Calculated properties

Task: estimate the GGA-PBEsol result for PdCuSi2 (No. 123).
Answer: ρ0 × λ (∥ c) 6.752 10⁻¹⁶ Ω m²

Q: What does HSE06 hybrid DFT give for Y3Au3Ag3Al2Ga (No. 44) (+1.2% uniaxial deformation along [001])?
A: The mean atomic volume is 19.7 Å3/atom.